## a-SiO2 with a surface OH coverage of 4.1 per nm², reaction O-[C6H15Si]* + MoO2Cl2 → O-MoOCl2(O[C6H15Si])* at a full inhibitor layer of butyl(dimethylamino)dimethylsilane (bound by SiMe2(nBu)(NMe2) + H* → SiC6H15* + C2H7N; 2.1 per nm²), surface cell area 1.45 nm², p = 10 Pa
transition-state theory on HSE06-D3(BJ)//r2SCAN+rVV10 results
remark: not checked against measurements; one patch of a glass that a learned potential made; the product can fall back, so it assumes a further step that takes 1 s; the slab has a lower form; with estimated vibrations
log10 of the net rate per site in s⁻¹, ignoring competing reactions (250 °C): -13.8
log10 of the net rate per site in s⁻¹, ignoring competing reactions (400 °C): -10.8
log10 of the net rate per site in s⁻¹, ignoring competing reactions (550 °C): -10.1